PtSnS<sub>4</sub> (space group P2/m, No. 10), -1% biaxial strain parallel to (100); PBE+D3(BJ) (remark: without LO-TO splitting); highest zone-center phonon: 337 cm-1
Zr<sub>2</sub>SrBaO<sub>6</sub> (space group Amm2, No. 38); SevenNet-0 (machine-learned potential) (remark: without LO-TO splitting); highest zone-center phonon: 737 cm-1
WRuN2 (space group P3m1); PET-OMat-S (machine-learned potential) (remark: without LO-TO splitting); highest zone-center phonon: 680 cm-1
GaAlAsSb (space group R3m), -0.8% biaxial strain in the (0001) plane; MACE-MPA-0 (machine-learned potential) (remark: without LO-TO splitting); highest zone-center phonon: 314 cm-1